First-principles data

tetragonal LaRu2Ta2 (space group I4/mmm), 99Ru Mössbauer spectroscopy
functional: r2SCAN meta-GGA
isomer shift against Ru metal (Ru): 0.40 mm/s
quadrupole coupling (Ru): -0.73 mm/s
field gradient Vzz (Ru): -9.41 ×10²¹ V/m²
field gradient's asymmetry (Ru): 0.00

tetragonal RuSi3Y (space group I4mm), 99Ru Mössbauer spectroscopy
functional: r2SCAN meta-GGA
isomer shift against Ru metal (Ru): -0.11 mm/s
quadrupole coupling (Ru): -0.20 mm/s
field gradient Vzz (Ru): -2.63 ×10²¹ V/m²
field gradient's asymmetry (Ru): 0.00

monoclinic CeInRu (space group C2/m), 99Ru Mössbauer spectroscopy
functional: r2SCAN meta-GGA
isomer shift against Ru metal (Ru): -0.47 mm/s
quadrupole coupling (Ru): 1.75 mm/s
field gradient Vzz (Ru): 22.6 ×10²¹ V/m²
field gradient's asymmetry (Ru): 0.48

tetragonal RuTa3W2 (space group P4/mmm), 99Ru Mössbauer spectroscopy
functional: r2SCAN meta-GGA
isomer shift against Ru metal (Ru): -0.05 mm/s
quadrupole coupling (Ru): -0.45 mm/s
field gradient Vzz (Ru): -5.85 ×10²¹ V/m²
field gradient's asymmetry (Ru): 0.00

RuRh6Pt5 (space group Immm), 99Ru Mössbauer spectrum
functional: r2SCAN meta-GGA
isomer shift against Ru metal (Ru): -0.16 mm/s
quadrupole coupling (Ru): 0.02 mm/s

TiRuSb (space group Pnma), 99Ru Mössbauer spectrum
functional: r2SCAN meta-GGA
isomer shift against Ru metal (Ru): -0.48 mm/s
quadrupole coupling (Ru): -0.31 mm/s
field gradient Vzz (Ru): -4.06 ×10²¹ V/m²
field gradient's asymmetry (Ru): 0.81

orthorhombic PtRhRuW (space group Pmmm), 99Ru Mössbauer spectroscopy
functional: r2SCAN meta-GGA
isomer shift against Ru metal (Ru): -0.17 mm/s
quadrupole coupling (Ru): -0.09 mm/s
field gradient Vzz (Ru): -1.20 ×10²¹ V/m²
field gradient's asymmetry (Ru): 0.97

tetragonal AgRuZn2 (space group P4/mmm), 99Ru Mössbauer spectroscopy
functional: r2SCAN meta-GGA
isomer shift against Ru metal (Ru): -0.71 mm/s
quadrupole coupling (Ru): -0.03 mm/s
field gradient Vzz (Ru): -0.34 ×10²¹ V/m²
field gradient's asymmetry (Ru): 0.00

MgZrRuPt (space group F-43m), 99Ru Mössbauer spectrum
functional: r2SCAN meta-GGA
isomer shift against Ru metal (Ru): -0.38 mm/s
quadrupole coupling (Ru): 0.00 mm/s

tetragonal CoRuTiZn (space group P4mm), 99Ru Mössbauer spectroscopy
functional: r2SCAN meta-GGA
isomer shift against Ru metal (Ru): -0.20 mm/s
quadrupole coupling (Ru): -0.06 mm/s
field gradient Vzz (Ru): -0.71 ×10²¹ V/m²
field gradient's asymmetry (Ru): 0.00

orthorhombic MgRuSb (space group Pnma), 99Ru Mössbauer spectroscopy
functional: r2SCAN meta-GGA
isomer shift against Ru metal (Ru): -0.57 mm/s
quadrupole coupling (Ru): -0.23 mm/s
field gradient Vzz (Ru): -3.01 ×10²¹ V/m²
field gradient's asymmetry (Ru): 0.65

rhombohedral AlRu3Y2 (space group R-3m), 99Ru Mössbauer spectroscopy
functional: r2SCAN meta-GGA
isomer shift against Ru metal (Ru): -0.01 mm/s
quadrupole coupling (Ru): -0.52 mm/s
field gradient Vzz (Ru): -6.74 ×10²¹ V/m²
field gradient's asymmetry (Ru): 0.95

orthorhombic Co5RuSc6 (space group Immm), 99Ru Mössbauer spectroscopy
functional: r2SCAN meta-GGA
isomer shift against Ru metal (Ru): 0.06 mm/s
quadrupole coupling (Ru): 0.08 mm/s
field gradient Vzz (Ru): 1.07 ×10²¹ V/m²
field gradient's asymmetry (Ru): 0.86

hexagonal RuSbSc (space group P-62m), 99Ru Mössbauer spectroscopy
functional: r2SCAN meta-GGA
isomer shift against Ru metal (Ru): -0.58 mm/s
quadrupole coupling (Ru): -0.11 mm/s
field gradient Vzz (Ru): -1.37 ×10²¹ V/m²
field gradient's asymmetry (Ru): 0.65

BaGeRuO5 (space group C2/c), 99Ru Mössbauer spectrum
functional: r2SCAN meta-GGA
isomer shift against Ru metal (Ru): -0.34 mm/s
quadrupole coupling (Ru): 0.35 mm/s
field gradient Vzz (Ru): 4.49 ×10²¹ V/m²
field gradient's asymmetry (Ru): 0.93

triclinic C10H14Br2Ru (space group P-1), 99Ru Mössbauer spectroscopy
functional: r2SCAN+rVV10
isomer shift against Ru metal (Ru): -0.69 mm/s
quadrupole coupling (Ru): 0.72 mm/s
field gradient Vzz (Ru): 9.31 ×10²¹ V/m²
field gradient's asymmetry (Ru): 0.63

tetragonal Ga5RuY (space group P4/mmm), 99Ru Mössbauer spectroscopy
functional: r2SCAN meta-GGA
isomer shift against Ru metal (Ru): -0.34 mm/s
quadrupole coupling (Ru): 0.02 mm/s

orthorhombic La3Ru2Sn2 (space group Immm), 99Ru Mössbauer spectroscopy
functional: r2SCAN meta-GGA
isomer shift against Ru metal (Ru): -0.05 mm/s
quadrupole coupling (Ru): 1.16 mm/s
field gradient Vzz (Ru): 15.0 ×10²¹ V/m²
field gradient's asymmetry (Ru): 0.41

orthorhombic Hf2IrRu (space group Cmcm), 99Ru Mössbauer spectroscopy
functional: r2SCAN meta-GGA
isomer shift against Ru metal (Ru): -0.14 mm/s
quadrupole coupling (Ru): 0.32 mm/s
field gradient Vzz (Ru): 4.15 ×10²¹ V/m²
field gradient's asymmetry (Ru): 0.48

cubic Rh3Ru (space group Pm-3m), 99Ru Mössbauer spectroscopy
functional: r2SCAN meta-GGA
isomer shift against Ru metal (Ru): -0.10 mm/s
quadrupole coupling (Ru): 0.00 mm/s

monoclinic F5RuTl (space group C2/c), 99Ru Mössbauer spectroscopy
functional: r2SCAN meta-GGA
isomer shift against Ru metal (Ru): -0.39 mm/s
quadrupole coupling (Ru): -1.40 mm/s
field gradient Vzz (Ru): -18.1 ×10²¹ V/m²
field gradient's asymmetry (Ru): 0.67

cubic IrMgRuTi (space group F-43m), 99Ru Mössbauer spectroscopy
functional: r2SCAN meta-GGA
isomer shift against Ru metal (Ru): -0.26 mm/s
quadrupole coupling (Ru): 0.00 mm/s

orthorhombic GaH2PuRu (space group Cmcm), 99Ru Mössbauer spectroscopy
functional: r2SCAN meta-GGA
isomer shift against Ru metal (Ru): -0.38 mm/s
quadrupole coupling (Ru): 0.60 mm/s
field gradient Vzz (Ru): 7.75 ×10²¹ V/m²
field gradient's asymmetry (Ru): 0.85

rhombohedral BaF6Ru (space group R-3m), 99Ru Mössbauer spectroscopy
functional: r2SCAN meta-GGA
isomer shift against Ru metal (Ru): -0.32 mm/s
quadrupole coupling (Ru): 1.91 mm/s
field gradient Vzz (Ru): 24.7 ×10²¹ V/m²
field gradient's asymmetry (Ru): 0.46

Ru2Rh2Pt (space group P-3m1), 99Ru Mössbauer spectrum
functional: r2SCAN meta-GGA
isomer shift against Ru metal (Ru): 0.03 mm/s
quadrupole coupling (Ru): -0.02 mm/s

rhombohedral Ga4Ni2RuY (space group R-3m), 99Ru Mössbauer spectroscopy
functional: r2SCAN meta-GGA
isomer shift against Ru metal (Ru): -0.51 mm/s
quadrupole coupling (Ru): -0.17 mm/s
field gradient Vzz (Ru): -2.22 ×10²¹ V/m²
field gradient's asymmetry (Ru): 0.00

tetragonal Ge2Ru2Sm (space group I4/mmm), 99Ru Mössbauer spectroscopy
functional: r2SCAN meta-GGA
isomer shift against Ru metal (Ru): -0.46 mm/s
quadrupole coupling (Ru): 0.34 mm/s
field gradient Vzz (Ru): 4.41 ×10²¹ V/m²
field gradient's asymmetry (Ru): 0.00

rhombohedral Pt4Ru (space group R-3m), 99Ru Mössbauer spectroscopy
functional: r2SCAN meta-GGA
isomer shift against Ru metal (Ru): -0.20 mm/s
quadrupole coupling (Ru): 0.13 mm/s
field gradient Vzz (Ru): 1.73 ×10²¹ V/m²
field gradient's asymmetry (Ru): 0.00

monoclinic PdRuTe4 (space group P2_1/c), 99Ru Mössbauer spectroscopy
functional: r2SCAN meta-GGA
isomer shift against Ru metal (Ru): -0.60 mm/s
quadrupole coupling (Ru): -0.31 mm/s
field gradient Vzz (Ru): -3.97 ×10²¹ V/m²
field gradient's asymmetry (Ru): 0.34

tetragonal CuRuZr2 (space group P4/mmm), 99Ru Mössbauer spectroscopy
functional: r2SCAN meta-GGA
isomer shift against Ru metal (Ru): 0.15 mm/s
quadrupole coupling (Ru): -0.09 mm/s
field gradient Vzz (Ru): -1.16 ×10²¹ V/m²
field gradient's asymmetry (Ru): 0.00

CaRuIrP2 (space group I-4m2), 99Ru Mössbauer spectrum
functional: r2SCAN meta-GGA
isomer shift against Ru metal (Ru): -0.51 mm/s
quadrupole coupling (Ru): -0.21 mm/s
field gradient Vzz (Ru): -2.71 ×10²¹ V/m²
field gradient's asymmetry (Ru): 0.00

Y4RuGa (space group C2/c), 99Ru Mössbauer spectrum
functional: r2SCAN meta-GGA
isomer shift against Ru metal (Ru): 0.18 mm/s
quadrupole coupling (Ru): -1.04 mm/s
field gradient Vzz (Ru): -13.5 ×10²¹ V/m²
field gradient's asymmetry (Ru): 0.66